DFT results

Within r2SCAN shifted to the HSE06 gap, BiPdO₃ (space group P2₁/m, No. 11) is found to have a RI (long-wavelength limit) of 3.16, an ε_inf of 9.98, a RI at 589 nm of 4.04, a double refraction at long wavelengths of 0.128, a double refraction for 589 nm light of 0.255 and a photon energy at which the direct absorption coefficient reaches 1 μm⁻¹ of 1.59 eV.

TiCrMn₂ (space group Fm-3m, No. 225) was studied in r2SCAN meta-GGA, where its formation energy from the elements equals -0.04 eV per atom.

W₂Ni₃Si (space group P6₃/mmc, No. 194) was studied in r2SCAN meta-GGA, where its DOS at EF with SOC equals 0.63 per eV per atom and its cohesive energy including spin-orbit coupling equals 5.88 eV per atom.

Sc₃CoNi₂ (space group P4/mmm, No. 123) was studied in r2SCAN meta-GGA, where its Sc–Ni nearest-neighbor distance equals 2.71 Å and its Sc–Co nearest-neighbor distance equals 2.72 Å.

PtRh₅Te₈ (space group F-43m, No. 216) was studied in r2SCAN meta-GGA, where its interband ε2 at 0.5 eV equals 67, its interband ε2 at 0.75 eV equals 35, its interband ε2 at 1 eV equals 19, its interband ε2 at 1.25 eV equals 22, its interband ε2 at 1.5 eV equals 18 and its interband ε2 at 2 eV equals 20.

Zn₄O(AsO₄)₂ (space group P2₁/c, No. 14) was studied in r2SCAN meta-GGA, where its O 2p PDOS per atom integrated over occupied states equals 5.1 and its VBM-referenced center of mass of the occupied O 2p partial DOS equals -3.04 eV.

Ni₂PtUO₈ (space group Cmmm, No. 65) was studied in r2SCAN+U, where its formation energy from the elements equals -1.60 eV per atom.

Within r2SCAN meta-GGA, Ba₂MgAl₂ (space group C2/m, No. 12) is found to have a L* of 77, an a* of -1, a CIELAB b* (+ yellow, − blue) of -1 and a C* value in CIELAB color space of 1.

La₂IrPd₃In₂ (space group P3m1, No. 156) was studied in r2SCAN meta-GGA, where its La 5d PDOS per atom integrated over occupied states equals 2.1, its EF-referenced center of mass of the occupied La 5d partial DOS equals -2.44 eV, its La 4f PDOS per atom integrated over occupied states equals 0.2, its EF-referenced center of mass of the occupied La 4f partial DOS equals -2.11 eV, its Ir 5d PDOS per atom integrated over occupied states equals 8.1 and its EF-referenced center of mass of the occupied Ir 5d partial DOS equals -2.11 eV.

Sr₂SmCu₂TaO₈ (space group P4/mmm, No. 123) was studied in r2SCAN meta-GGA, where its Cu-site m_spin magnitude (incl. SOC, excl. 4f moments) equals 0.51 μ_B.

Within r2SCAN+rVV10 shifted to the HSE06 gap, C₁₀H₁₄N₈NiO₂ (space group C2/m, No. 12) is found to have a RI (long-wavelength limit) of 1.64, an ε_inf of 2.68, a RI at 589 nm of 1.66, a double refraction at long wavelengths of 0.219, a double refraction for 589 nm light of 0.237 and a reciprocal dispersive power of 44.

CaCoZn₃ (space group Cmcm, No. 63) was studied in r2SCAN meta-GGA, where its maximum spin moment within an atomic sphere equals 1.60 μ_B and its altermagnetic stabilisation energy, min E_other − min EAM equals -208 meV per magnetic atom.

Mg₆NiFeO₈ (space group Pmmm, No. 47) was studied in r2SCAN+U, where its principal EFG component Vzz at the Ni site equals -2.21 ×10²¹ V/m², its Ni quadrupolar asymmetry parameter ηQ equals 0.39, its absolute value of eQV_zz/h at the nickel nucleus equals 8.64 MHz, its highest Ni NQR frequency equals 4.43 MHz, its principal EFG component Vzz at the Fe site equals 18.9 ×10²¹ V/m² and its Fe quadrupolar asymmetry parameter ηQ equals 0.16.

Within r2SCAN+U shifted to the HSE06 gap, Gd3U2O10 (space group Cm) is found to have a refractive index at 589 nm for light polarized along b of 2.40, a principal refractive index at 589 nm (9° from a) of 2.41 and a 589 nm index of refraction with vibration direction nearly normal to (001) of 2.67.

Within r2SCAN+U+rVV10, AcFe₂Cl₈ (space group P-1, No. 2) is found to have an electron DOS mass mde of 10 m_e, a conduction band effective density of states Nc at room temperature of 8e+20 per cm³, a spacing of the two lowest conduction bands in the spin channel of the CBM of 0.00 eV, an energy separation to the opposite-spin conduction band minimum of 2.13 eV, a hole effective mass mh* of 12 m_e and a mdh* of 7.4 m_e.

cubic ThTaN₃ was studied in r2SCAN meta-GGA, where its mean atomic volume equals 13.2 Å³ per atom.

Within r2SCAN+rVV10, La₄PtTe₂S (space group P2/m, No. 10) is found to have a Drude plasma energy ħΩ_p of 2.30 eV, a Fermi-surface rms average of vF of 3.27 ×10⁵ m/s, an electrical resistivity times electron MFP of 32.3 ×10⁻¹⁶ Ω m², a minimum plasma energy ħω_p of 1.68 eV, a plasma frequency along the direction where it is highest of 2.62 eV and a ρ × λ (best axis) of 25.5 ×10⁻¹⁶ Ω m².

Pt₅Sn (space group C2/m, No. 12) was studied in r2SCAN meta-GGA, where its mean atomic volume equals 16.0 Å³ per atom.

Lu₆UO₁₂ (space group R-3, No. 148) was studied in r2SCAN + SOC, where its valence-band spin splitting Δv equals 0.00 meV, its VB spin-splitting coefficient α equals 0.00 eV Å, its magnitude of the conduction-band spin splitting equals 0.00 meV and its SOC-induced spin-splitting parameter α (conduction band) equals 0.00 eV Å.

BaMg2PdZn (space group P4/mmm) was studied in r2SCAN meta-GGA, where its σ_abs/V for a small spherical nanoparticle in water at λ = 400–700 nm equals 18 μm²/μm³ and its σ_abs/V for a small spherical nanoparticle in water at λ = 700–1350 nm equals 11 μm²/μm³.

Y₂PdCu₃Ge₄ (space group P-4m2, No. 115) was studied in r2SCAN meta-GGA, where its Cu–Ge nearest-neighbor distance equals 2.34 Å, its Pd–Ge nearest-neighbor distance equals 2.48 Å and its Y–Ge nearest-neighbor distance equals 3.14 Å.

Within HSE06 hybrid DFT, tungsten bronze K₂YNb₅O₁₅ is found to have a theoretical minimum vertical gap between the valence and conduction bands of 3.65 eV and a theoretical band gap including spin-orbit coupling of 3.29 eV.

Within r2SCAN meta-GGA, Nb₂CoRh (space group P4/mmm, No. 123) is found to have a Drude plasma energy ħΩ_p of 5.60 eV, a Fermi-surface rms average of vF of 4.85 ×10⁵ m/s, an electrical resistivity times electron MFP of 8.20 ×10⁻¹⁶ Ω m², a minimum plasma energy ħω_p of 4.24 eV, a plasma frequency along the direction where it is highest of 6.17 eV and a ρ × λ (best axis) of 6.81 ×10⁻¹⁶ Ω m².

Within r2SCAN+rVV10, Ca₃Y₂UAs₆ (space group C2/m, No. 12) is found to have a formation energy from the elements of -1.45 eV per atom.